First-principles data

| formula | symmetry | system | functional | remark | result |
|---|---|---|---|---|---|
| MgPb$_2$SnSe$_4$ | No. 12 | - | DFT (PBEsol) | - | minimum optical phonon frequency ω$_{min}$ at the Γ point (imaginary modes negative) 48.68 cm⁻¹ |
| CaPt$_3$P | No. 107 | (100) face, 6.0 Å thick | DFT (PBEsol) | doubtful | electronic DOS in a window of about ±0.2 eV centered on the Fermi energy 0.440 states/eV per atom |
| CrRh$_4$ | - | (110) slab, slab thickness ca. 13 Å, Miller indices {210} referred to the underlying cubic lattice | r2SCAN meta-GGA | doubtful | work function φ 4.45 eV |
| CoCu6Al | R-3m | Au substituting for Co, 1 in 4 | DFT (PBEsol) | - | electronic DOS in a window of about ±0.4 eV centered on the Fermi energy 0.575 states/eV per atom; spin polarisation in the vicinity of the Fermi level -40.75 %; M$_{tot}$ per cell 4.151 μB; largest on-site spin moment 1.379 μB |
| Co$_2$WSi$_2$ | No. 139 | Mo on the W site, 1-in-5 replacement | BEEF-vdW | doubtful: it includes the strain energy of another functional's geometry | substitutional energy -0.64 eV |
| MgTe | No. 166 | neutral interstitial F atom, 28-atom cell, Mg-rich growth conditions | rVV10 | - | formation enthalpy -3.22 eV |
| YScN2 | Pmmm | neutral Y vacancy (site 1 of 2), 24-atom cell | r2SCAN meta-GGA | doubtful: the moment doesn't fit the electron count, so bands are partly filled on this k-mesh | calculated max. energy gap near E$_F$ 0.721 eV; calculated gap between the highest occupied and lowest unoccupied levels 0.000 eV |
| Ca$_2$Pt$_2$Ge | No. 43 | (100) face, 9.7 Å thick | r2SCAN meta-GGA | - | work function φ 3.51 eV |
| La2FeAlO6 | I4/m | neutral La vacancy, 40-atom cell | DFT (PBEsol) | not the ground state | mean outward NN displacement Δr around the defect 0.189 Å; maximum displacement of a host atom from its unrelaxed position 0.273 Å |
| Mn$_2$Ni$_3$Ge | No. 166 | - | HSEsol | - | electronic DOS in a window of about ±0.4 eV centered on the Fermi energy 0.345 states/eV per atom; spin polarisation in the vicinity of the Fermi level -26.14 %; largest on-site spin moment 4.262 μB |
| Cd$_{10}$S$_2$Te$_3$Se$_5$ | No. 6 | - | r2SCAN meta-GGA | - | formation enthalpy -0.68 eV atom⁻¹ |
| Rb$_2$NbO$_3$F | No. 107 | - | r2SCAN meta-GGA | doubtful | average electron effective mass 0.46 m_e |